Calculated properties

Compound & Case & Theory & Local magnetic moment in the atomic spheres of the Pd at 17.2 fs [μB] & Local magnetic moment in the atomic spheres of the Pd at 36.91 fs [μB] & Local magnetic moment in the atomic spheres of the Pd at 59.46 fs [μB] & Local magnetic moment in the atomic spheres of the Pd at 81.36 fs [μB] & Local magnetic moment in the atomic spheres of the Pd at 113 fs [μB] & Local magnetic moment in the atomic spheres of the Pd at 148.98 fs [μB] \\
\hline
bare Pd(110) & recoil ejection of Pd from the surface, kick along the outward normal to the Pd atom, which has 7 Pd-Pd bonds to the surface and is outermost, 0.86 nm² cell at 0 K, one trajectory after a recoil of 5.061 eV & r²SCAN molecular dynamics & 0.35 & 0.27 & 0.24 & 0.22 & 0.20 & 0.16 \\